* LaIn4AgS8 in R3m: DFT (LDA) (remark: doubtful: it includes the strain energy of another functional's geometry) ΔHf -0.83 eV per atom
* ZrNiP in P63/mmc: DFT (r2SCAN) ΔHf -1.26 eV per atom
* MoWS2Se2 in Cm: hybrid DFT (HSE06) (remark: doubtful: it includes the strain energy of another functional's geometry) ΔHf -0.80 eV per atom
* NiRu3Co4 in C222: PET-OMat-S (machine-learned potential) ΔHf 0.14 eV per atom
* CsZnSbBr4Cl2 in C2: DFT (LDA) (remark: doubtful: it includes the strain energy of another functional's geometry) ΔHf -1.26 eV per atom
* CaPtPb2O6 in Cmmm: MACE-MPA-0 (machine-learned potential) ΔHf -1.44 eV per atom
* Sc2OS in R-3m: DFT (r2SCAN) ΔHf -2.54 eV per atom
* IrNi2InB in P4/mmm: optB86b-vdW ΔHf -0.19 eV per atom
* Ta2InC in R3m: r2SCAN+rVV10 ΔHf -0.50 eV per atom
* Hf2Al in P6_3/mmc: DFT (r2SCAN) ΔHf -0.31 eV per atom
* K2LaBiTe4 in P2/m: DFT (r2SCAN) ΔHf -1.24 eV per atom
* Cu3Sc2InO6 in C2/m: DFT-PBEsol (remark: doubtful: it relaxed to a cell whose proportions differ from the given one's by over 8%) ΔHf -2.00 eV per atom
* Mg5S3Se2 in I-4m2: DFT (LDA) ΔHf -1.43 eV per atom
* ZnGaSbTe in R3m: DFT-PBEsol ΔHf -0.24 eV per atom
* TiTaSi in P4/nmm: hybrid DFT (HSE06) ΔHf -0.57 eV per atom
* Ti3AlCN in P-3m1: r2SCAN+SOC ΔHf -1.22 eV per atom
* MgAu3B in Pm-3m: MACE-MPA-0 (machine-learned potential) ΔHf -0.02 eV per atom
* CdBe6S7 in R3m: r2SCAN+rVV10+SOC (remark: doubtful: it includes the strain energy of another functional's geometry) ΔHf -1.16 eV per atom
* In3GaAlN5 in Cm: PET-OMat-S+D3(BJ) (machine-learned potential) ΔHf -0.42 eV per atom
* Ba2LuO3F in P4/nmm: AM05 (remark: doubtful: it includes the strain energy of another functional's geometry) ΔHf -3.35 eV per atom
* W2CuRuIr2Rh2 in C222: MACE-MPA-0 (machine-learned potential) ΔHf -0.17 eV per atom
* InGa5NPBi4 in Pmm2: hybrid DFT (HSE06) ΔHf -0.02 eV per atom
* ScAl2Si in Cmcm: DFT (r2SCAN) ΔHf -0.37 eV per atom
* Pt3Si in C2/m: DFT (LDA) (remark: doubtful: it includes the strain energy of another functional's geometry) ΔHf -0.54 eV per atom; vs measured: Pt3Si (phase not stated): formation enthalpy -211 kJ/mol (298 K)
* Ga2Al2As3Sb in Fmm2: DFT-PBEsol ΔHf -0.29 eV per atom
* WReS3Se in P3m1: r2SCAN+D3(BJ) ΔHf -0.63 eV per atom
* TiAg2In in Fm-3m: WC (remark: doubtful: it includes the strain energy of another functional's geometry) ΔHf -0.04 eV per atom
* Sn5SSe2Te2 in R3m: DFT (LDA) (remark: doubtful: it includes the strain energy of another functional's geometry) ΔHf -0.38 eV per atom
* W2IrCu in I4/mmm: RPA@r2SCAN ΔHf 0.18 eV per atom
* PdTaNbS4Se2 in Cm: SCAN+rVV10 ΔHf -0.93 eV per atom
* TaVNb2W2C6 in Amm2: hybrid DFT (HSE06) ΔHf -0.33 eV per atom
* In4P2AsSb in P-4m2: DFT (LDA) ΔHf -0.16 eV per atom